Computed values

Task: estimate the DFT-r2SCAN result for an O atom (bonded to 1 In and 3 Zn; to 1 In and 2 Zn without the defect; 2.57 Å from the defect) at interstitial H (charge -1; as H on metal; nearest metals In at 1.8 Å, Ga at 2.7 Å, Zn at 2.9 Å, Ga at 2.9 Å and In at 2.9 Å) in amorphous phase of InGaZnO4 (3 K/ps quench) (remark: such values missed their lab check; a learned potential made the glass; usually not the lowest form at this charge; includes a lasting rearrangement of the glass).
Answer: C_Q (e²qQ/h) of ¹⁷O -1.71 MHz and EFG tensor asymmetry 0.78

Q: What does LAK on r2SCAN geometries give for an O atom (bonded to 1 In and 2 Ga; 3.40 Å from the defect) at an O vacancy (charge +2; the missing O was bonded to 2 In and 1 Ga; nearest metals In at 2.2 Å, In at 2.4 Å, Ga at 2.8 Å, Ga at 3.1 Å and Ga at 3.4 Å) in In-Ga-O in the amorphous phase (In:Ga at. ratio 1:1) (remark: such values missed their lab check; a learned potential made the glass; includes a lasting rearrangement of the glass)?
A: The C_Q (e²qQ/h) of ¹⁷O is 3.58 MHz.

Task: estimate the HSE06 on r2SCAN geometries result for an O atom (bonded to 2 Ga and 1 Zn at 1.85 to 1.94 Å) in amorphous 1:4:1 indium-gallium-zinc oxide (defect-free, melt-quenched sample 2) (remark: such values missed their lab check; a learned potential made the glass).
Answer: C_Q (e²qQ/h) of ¹⁷O 4.40 MHz

Q: What does HSE06 on r2SCAN geometries give for an O atom (bonded to 4 Ga; 3.08 Å from the defect) at an O vacancy holding two H (charge +2; as one H on metal and a hydroxyl; the missing O was bonded to 3 Ga; nearest metals Ga at 1.8 Å, Ga at 1.9 Å, Ga at 2.2 Å, Ga at 2.8 Å and Ga at 2.9 Å) in amorphous Ga2O3 (remark: such values missed their lab check; a learned potential made the glass)?
A: The C_Q (e²qQ/h) of ¹⁷O is -2.11 MHz.

Task: estimate the LAK on r2SCAN geometries result for an O atom (bonded to 2 Ga and 2 Zn; to 2 Ga and 1 Zn without the defect; 3.16 Å from the defect) at an O vacancy (charge +2; the missing O was bonded to 2 In and 1 Zn; nearest metals In at 2.2 Å, In at 2.5 Å, Zn at 2.7 Å, Ga at 3.4 Å and Ga at 3.5 Å) in amorphous In-Ga-Zn oxide (In:Ga:Zn = 1:3:2) (remark: such values missed their lab check; a learned potential made the glass; includes a lasting rearrangement of the glass).
Answer: C_Q (e²qQ/h) of ¹⁷O 3.38 MHz

Task: estimate the HSE06 on r2SCAN geometries result for an O atom (bonded to 4 Zn; 2.60 Å from the defect) at an O vacancy holding one H (charge -1; as H on metal; the missing O was bonded to 1 In and 3 Zn; nearest metals Zn at 1.9 Å, Zn at 2.0 Å, Zn at 2.1 Å, In at 2.1 Å and Zn at 3.0 Å) in In-Zn-O in the amorphous phase (In:Zn at. ratio 1:3) (remark: such values missed their lab check; a learned potential made the glass; it may ionize in a larger cell; metals trap two of the electrons, and in HSE06 such forms are almost never as stable as charge +1; the sign means little, as η is near 1).
Answer: C_Q (e²qQ/h) of ¹⁷O 1.88 MHz

Q: What does r2SCAN with semicore states give for an O atom (bonded to 1 In and 3 Zn at 1.97 to 2.17 Å) in amorphous 3:1:2 indium-gallium-zinc oxide (defect-free, melt-quenched sample 5) (remark: such values missed their lab check; a learned potential made the glass)?
A: The C_Q (e²qQ/h) of ¹⁷O is 1.73 MHz.

Q: What does HSE06 on r2SCAN geometries give for an O atom (bonded to 2 In and 2 Zn; 3.22 Å from the defect) at interstitial H (charge -1; as a hydroxyl; nearest metals Zn at 2.5 Å, In at 2.6 Å, In at 2.6 Å, Ga at 2.7 Å and Zn at 2.9 Å) in amorphous 5:1:6 indium-gallium-zinc oxide (remark: such values missed their lab check; a learned potential made the glass; it may ionize in a larger cell; metals trap two of the electrons, and in HSE06 such forms are almost never as stable as charge +1)?
A: The C_Q (e²qQ/h) of ¹⁷O is -3.86 MHz.

Q: What does HSE06 on r2SCAN geometries give for an O atom (bonded to 2 In and 2 Zn; 2.63 Å from the defect) at an O vacancy holding two H (charge 0; as two H on metals; the missing O was bonded to 4 In; nearest metals In at 2.1 Å, In at 2.2 Å, In at 2.2 Å, In at 2.3 Å and Zn at 3.5 Å) in In-Zn-O in the amorphous phase (In:Zn at. ratio 1:1) (remark: such values missed their lab check; a learned potential made the glass)?
A: The C_Q (e²qQ/h) of ¹⁷O is -1.79 MHz.

Q: What does HSE06 on r2SCAN geometries give for an O atom (bonded to 2 Ga and 1 Zn at 1.86 to 2.04 Å) in Ga-Zn-O in the amorphous phase (Ga:Zn at. ratio 2:1) (defect-free, melt-quenched sample 1) (remark: such values missed their lab check; a learned potential made the glass)?
A: The C_Q (e²qQ/h) of ¹⁷O is 4.22 MHz.

Task: estimate the r2SCAN with semicore states result for an O atom (bonded to 1 In, 1 Ga and 1 Zn at 1.80 to 2.32 Å) in amorphous In-Ga-Zn oxide (In:Ga:Zn = 2:3:1) (defect-free, quenched sample 1) (remark: such values missed their lab check; a learned potential made the glass).
Answer: C_Q (e²qQ/h) of ¹⁷O -4.77 MHz

Task: estimate the LAK on r2SCAN geometries result for an O atom (bonded to 2 In and 2 Zn; 3.40 Å from the defect) at an O vacancy (charge +2; the missing O was bonded to 2 In, 1 Ga and 1 Zn; nearest metals In at 2.3 Å, In at 2.3 Å, Zn at 2.5 Å, Ga at 2.9 Å and In at 3.3 Å) in amorphous In-Ga-Zn oxide (In:Ga:Zn = 5:1:3) (remark: such values missed their lab check; a learned potential made the glass; the structure isn't a minimum in HSE06; includes a lasting rearrangement of the glass).
Answer: C_Q (e²qQ/h) of ¹⁷O 3.06 MHz

Task: estimate the DFT-r2SCAN result for an O atom (bonded to 1 In, 1 Ga and 1 Zn; 2.76 Å from the defect) at interstitial H (charge +1; as a hydroxyl; nearest metals Zn at 2.5 Å, Zn at 2.6 Å, In at 2.7 Å, In at 2.8 Å and Ga at 2.9 Å) in amorphous In-Ga-Zn oxide (In:Ga:Zn = 1:1:2) (remark: such values missed their lab check; a learned potential made the glass; includes a lasting rearrangement of the glass).
Answer: C_Q (e²qQ/h) of ¹⁷O 4.06 MHz and EFG tensor asymmetry 0.24

Q: What does DFT-r2SCAN give for an O atom (bonded to 3 In and 1 Ga; 3.98 Å from the defect) at interstitial H (charge -1; as a hydroxyl; nearest metals In at 2.6 Å, In at 2.6 Å, In at 2.7 Å, Ga at 2.8 Å and Ga at 2.9 Å) in In-Ga-O in the amorphous phase (In:Ga at. ratio 3:1) (remark: such values missed their lab check; a learned potential made the glass; it may ionize in a larger cell; metals trap two of the electrons, and in HSE06 such forms are almost never as stable as charge +1)?
A: The C_Q (e²qQ/h) of ¹⁷O is -2.30 MHz and the EFG tensor asymmetry is 0.10.

Q: What does DFT-r2SCAN give for an O atom (bonded to 3 In and 1 Ga; 3.10 Å from the defect) at an O vacancy holding two H (charge +2; as one H on metal and a hydroxyl; the missing O was bonded to 3 In; nearest metals In at 1.9 Å, In at 2.1 Å, In at 2.3 Å, In at 3.1 Å and Ga at 3.3 Å) in amorphous 2:1:1 indium-gallium-zinc oxide (remark: such values missed their lab check; a learned potential made the glass)?
A: The C_Q (e²qQ/h) of ¹⁷O is -1.48 MHz and the EFG tensor asymmetry is 0.81.

Q: What does HSE06 on r2SCAN geometries give for an O atom (bonded to 3 Ga at 1.86 to 1.95 Å) in amorphous In-Ga oxide (In:Ga = 1:2) (defect-free, quenched sample 1) (remark: such values missed their lab check; a learned potential made the glass)?
A: The C_Q (e²qQ/h) of ¹⁷O is 4.51 MHz.

Task: estimate the HSE06 on r2SCAN geometries result for an O atom (bonded to 3 In; 2.51 Å from the defect) (the higher in coupling of 2 such) at an O vacancy holding two H (charge 0; as two H on metals; the missing O was bonded to 3 In; nearest metals In at 1.7 Å, In at 2.3 Å, In at 2.3 Å, In at 3.1 Å and In at 3.6 Å) in amorphous 10:1:1 indium-gallium-zinc oxide (remark: such values missed their lab check; a learned potential made the glass).
Answer: C_Q (e²qQ/h) of ¹⁷O 5.12 MHz